First-principles data

An O atom (bonded to 2 In, 1 Ga and 1 Zn; 3.87 Å from the defect) at interstitial H (charge -1; as a hydroxyl; nearest metals Zn at 2.3 Å, Zn at 2.4 Å, Ga at 2.5 Å, Ga at 2.6 Å and In at 2.6 Å) in In-Ga-Zn oxide (amorphous, 3:1:1 metal atomic ratio) was studied in LAK on r²SCAN geometries (remark: such values missed their lab check; a learned potential made the glass; it may ionize in a larger cell; metals trap two of the electrons, and in HSE06 such forms are almost never as stable as charge +1), where its oxygen-17 quadrupolar coupling C_Q equals 1.72 MHz.

Within r2SCAN meta-GGA, slip by 1/2[1-10] on the (111) plane in InAs [F-43m] (shuffle set, 3% tensile strain normal to the slip plane, including work against the constant normal stress) is found to have a length of the slip vector, b of 4.320 Å.

Within B2GP-PLYP-D3(BJ)//ωB97X-D3(BJ), the electron-induced ion-pair dissociation of gaseous NbCl5(AsH3) into AsH3⁺ and NbCl5⁻ (remark: not checked against measurements) is found to have a thermochemical threshold E_th(0 K) of 7.17 eV.

Within r²SCAN + T-matrix and Boltzmann transport, a cadmium-on-carbon substitution (Cd_C) in 3C-SiC ([defect] = 1×10²⁰ cm⁻³, q = +4, ignoring scattering from mobile carriers) (remark: this method missed its lab check on dopants that give free carriers; the defect's scattering is probably a little low) is found to have a mode-averaged phonon-defect scattering rate at 2 THz with only the interatomic force constants (IFCs) perturbed of 1.0 ns⁻¹, a mode-averaged phonon-defect scattering rate at 3 THz with only the interatomic force constants (IFCs) perturbed of 320 ns⁻¹, a mode-averaged phonon-defect scattering rate at 4 THz with only the interatomic force constants (IFCs) perturbed of 21 ns⁻¹, a mode-averaged phonon-defect scattering rate at 6 THz with only the interatomic force constants (IFCs) perturbed of 33 ns⁻¹, a mode-averaged phonon-defect scattering rate at 8 THz with only the interatomic force constants (IFCs) perturbed of 140 ns⁻¹ and a mode-averaged phonon-defect scattering rate at 12 THz with only the interatomic force constants (IFCs) perturbed of 150 ns⁻¹.

Within scalar-relativistic LDA, an isolated neutral Cs–Re atom pair (energies in the center-of-mass system, classical scattering by the repulsive branch of the lowest state identified) (remark: not checked against measurements) is found to have a diffusion cross-section Q⁽¹⁾ at E = 100 eV of 5.76 Å², a diffusion cross-section Q⁽¹⁾ at E = 300 eV of 3.78 Å², a diffusion cross-section Q⁽¹⁾ at E = 1000 eV of 2.18 Å² and a diffusion cross-section Q⁽¹⁾ at E = 3000 eV of 1.23 Å².

Within HSE06 hybrid DFT, the vacancy-vacancy pair (v_Si–v_O) in sinoite (Si2N2O) (charge 0, spin 1, about C1 symmetry, nucleus: Si with 1 O at 1.63 Å and 3 N at 1.69 to 1.74 Å, 1.69 Å from the atom with the most spin, the higher in isotropic coupling's size of 2 such) (remark: the ground state is unsure; the isotropic part lacks core polarization) is found to have a weakest principal silicon-29 hyperfine coupling of 13.5 MHz, a ²⁹Si principal hyperfine coupling constant (intermediate in magnitude) of 16.5 MHz and a ²⁹Si principal hyperfine coupling constant of largest magnitude of 16.8 MHz.

Within ωB97X-D3(BJ), gaseous Hf(NEtMe)4 (name: tetrakis(ethylmethylamido)hafnium (TEMAH)) is found to have a Hirshfeld charge q(Hf) of 0.68 e, a least positive Hirshfeld charge on one ethylmethylamido ligand of -0.17 e and a most positive Hirshfeld charge on one ethylmethylamido ligand of -0.16 e.

An interstitial nitrogen atom (N_i) in rutile MgF2 was studied in r2SCAN meta-GGA (remark: this charge state isn't settled), where its shortest N–F separation, defect charge +2 equals 1.40 Å.

Within r²SCAN with semicore states, an O atom (bonded to 1 In and 2 Ga at 1.87 to 2.15 Å) in In-Ga-Zn oxide (amorphous, 5:1:3 metal atomic ratio) (pristine structure from quench run 4) (remark: such values missed their lab check; a learned potential made the glass) is found to have an oxygen-17 quadrupolar coupling C_Q of 4.71 MHz.

A chlorine-on-silicon substitution (Cl_Si) in Mo5Si3 [I4/mcm] (Si 4a site) was studied in RPBE + defect scattering theory (remark: not checked against measurements; may not be converged with the cell's size; another form has nearly the same energy), where its Tr(Δρ_0)/(3c) (c → 0) equals 15.3 μΩ cm per at.%.

The reaction C5HF6O2* + H2O → Hhfac + OH* at a full inhibitor layer of hexafluoroacetylacetone (enol) (bound by Hhfac → C5HO2F6* + ½ H2; 2.7 per nm²) on bare Cu(111) (1.48 nm² cell) was studied in rev-vdW-DF2//r²SCAN+rVV10 (remark: r2SCAN+rVV10 missed its lab check on layers' densities and losses), where its transition-state energy relative to the separated reactants equals 0.49 eV, its reaction energy before product desorption, relative to the separated reactants equals 0.46 eV, its reaction energy to the fully separated products, referenced to the separated reactants equals 0.36 eV and its desorption energy E_des of the gas-phase product equals -0.10 eV.

a free-standing (001) slab of polar orthorhombic (Pca21) ZrO2 with 6 cation layers ([001] polar axis, F⁻ ions added on the positive face and oxygen replaced with fluorine on the negative, 2 per face per 27 Å², face polarity from the unrelaxed cut) was studied in r²SCAN+rVV10 (remark: not checked against measurements; the film left that phase as it relaxed, and what it became depends on the search), where its mean cation–anion bond length in cation layer 1 (numbered from the positively polarized face) equals 2.095 Å, its mean cation–anion bond length in cation layer 2 (numbered from the positively polarized face) equals 2.143 Å, its mean cation–anion bond length in cation layer 3 (numbered from the positively polarized face) equals 2.142 Å, its mean cation–anion bond length in cation layer 4 (numbered from the positively polarized face) equals 2.142 Å, its mean cation–anion bond length in cation layer 5 (numbered from the positively polarized face) equals 2.143 Å and its mean cation–anion bond length in cation layer 6 (numbered from the positively polarized face) equals 2.095 Å.

Within r²SCAN+rVV10, wurtzite-structure GaN with 50% of its cation sites occupied by Sc ((0001) film, equibiaxial strain 0%, one SQS realization, cell contents Ga24Sc24N48) (remark: not checked against measurements) is found to have a lattice parameter a of 3.383 Å and a unit-cell dimension along the c axis of 5.098 Å.

Within scalar-relativistic LDA, an isolated neutral Cd–Lu atom pair (ΔE = E_pair − ΣE_atom, lowest electronic state identified) (remark: not checked against measurements) is found to have an interatomic potential at 0.9 Å of 393.5 eV, an interatomic potential at 1 Å of 243.0 eV, an interatomic potential at 1.1 Å of 154.8 eV, an interatomic potential at 1.2 Å of 100.6 eV, an interatomic potential at 1.3 Å of 66.17 eV and an interatomic potential at 1.4 Å of 43.91 eV.

Within r²SCAN+rVV10, the band of the Si-O stretch of OH bonded to Si (mixed with the motion of the slab's own bonds; one mode per cell) at the reacting site before the step O-H* + O-SiCl3* → (O)2SiCl2* + HCl (earlier: SiCl4 binds at O-H and loses Cl as HCl) on amorphous SiO2 with 4.1 OH per nm² (1.5 nm² cell) (remark: one small patch, and a learned potential made the glass) is found to have a mean bond distance of the stretching bonds of 1.628 Å, a Cartesian force constant of the bonded pair projected onto the bond axis of 26.3 eV/Å² and a contribution of the assigned motion to the band of 74 %.

gaseous SnMeF3 (name: trifluoro(methyl)tin) was studied in B2GP-PLYP-D3(BJ)//ωB97X-D3(BJ) (remark: not checked against measurements), where its vertical ionization energy equals 12.65 eV, its first adiabatic ionization energy equals 11.54 eV, its EA_v equals 0.28 eV, its adiabatic electron affinity equals 1.31 eV and its vertical detachment energy (VDE) of the anion equals 3.05 eV.